Calculated properties

We ran transition-state theory on PBEsol on a single Sb adatom at an A step (with a square microfacet) of Pd(111) (remark: the same calculation in r2SCAN+rVV10 missed its lab check on barriers; the prefactor is assumed, and may be tenfold off; only a scale, as the barrier is under 3 kT) and found that its Γ<sub>ex</sub> per path for step descent at 400 °C is 1.1e+11 s⁻¹. When a single Sb adatom at a close-packed step on the Ni(100) surface is calculated with transition-state theory on RPBE (remark: the same calculation in r2SCAN+rVV10 missed its lab check on barriers; the prefactor is assumed, and may be tenfold off), the Γ<sub>ex</sub> per path for step descent at 25 °C is 0.0023 s⁻¹, the Γ<sub>ex</sub> per path for step descent at 100 °C is 2.4 s⁻¹, the Γ<sub>ex</sub> per path for step descent at 250 °C is 6700 s⁻¹ and the Γ<sub>ex</sub> per path for step descent at 400 °C is 540000 s⁻¹. When a single iron adatom at the B-type step edge, with its triangular microfacet, on titanium (0001) is calculated with transition-state theory on PBEsol (remark: the same calculation in r2SCAN+rVV10 missed its lab check on barriers; the adatom is metastable, as it's lower once it enters or rearranges the surface; functionals disagree on its spin; the prefactor is assumed, and may be tenfold off), the Γ<sub>ex</sub> per path for step descent at 25 °C is 5.5e+08 s⁻¹, the Γ<sub>ex</sub> per path for step descent at 100 °C is 3.1e+09 s⁻¹, the Γ<sub>ex</sub> per path for step descent at 250 °C is 2.1e+10 s⁻¹ and the Γ<sub>ex</sub> per path for step descent at 400 °C is 6.3e+10 s⁻¹. When a single Ir adatom at an Ti-substituted B-type step of Ir(111), with every second edge atom replaced by Ti is calculated with transition-state theory on RPBE with r²SCAN+rVV10's prefactor (remark: the same calculation in r2SCAN+rVV10 missed its lab check on barriers; the adatom is metastable, as it's lower once it enters or rearranges the surface; the added element's arrangement is assumed; the prefactor is assumed, and may be tenfold off), the Γ<sub>ex</sub> per path for step descent at 25 °C is 3.1e+08 s⁻¹, the Γ<sub>ex</sub> per path for step descent at 100 °C is 1.9e+09 s⁻¹, the Γ<sub>ex</sub> per path for step descent at 250 °C is 1.5e+10 s⁻¹ and the Γ<sub>ex</sub> per path for step descent at 400 °C is 4.8e+10 s⁻¹. When one Ti adatom at the A step of Hf(0001), the step with a square microfacet is calculated with transition-state theory on RPBE with PBEsol's prefactor (remark: the same calculation in r2SCAN+rVV10 missed its lab check on barriers; the slab's magnetism may be an artefact; the prefactor is assumed, and may be tenfold off), the Γ<sub>ex</sub> per path for step descent at 25 °C is 0.18 s⁻¹, the Γ<sub>ex</sub> per path for step descent at 100 °C is 74 s⁻¹, the Γ<sub>ex</sub> per path for step descent at 250 °C is 71000 s⁻¹ and the Γ<sub>ex</sub> per path for step descent at 400 °C is 3.2e+06 s⁻¹. We ran transition-state theory on RPBE with PBEsol's prefactor on a single Ru adatom at a square-microfaceted A step of Ru(0001) whose edge has Mn in every third site (remark: the same calculation in r2SCAN+rVV10 missed its lab check on barriers; the added element's arrangement is assumed; the prefactor is assumed, and may be tenfold off) and found that its Γ<sub>ex</sub> per path for step descent at 25 °C is 29000 s⁻¹, its Γ<sub>ex</sub> per path for step descent at 100 °C is 1.2e+06 s⁻¹, its Γ<sub>ex</sub> per path for step descent at 250 °C is 8.6e+07 s⁻¹ and its Γ<sub>ex</sub> per path for step descent at 400 °C is 9.2e+08 s⁻¹. We ran transition-state theory on RPBE with PBEsol's prefactor on a single Nb adatom at a close-packed step on the Rh(100) surface (remark: the same calculation in r2SCAN+rVV10 missed its lab check on barriers; the prefactor is assumed, and may be tenfold off) and found that its Γ<sub>ex</sub> per path for step descent at 25 °C is 130 s⁻¹, its Γ<sub>ex</sub> per path for step descent at 100 °C is 15000 s⁻¹, its Γ<sub>ex</sub> per path for step descent at 250 °C is 3.3e+06 s⁻¹ and its Γ<sub>ex</sub> per path for step descent at 400 °C is 6.7e+07 s⁻¹.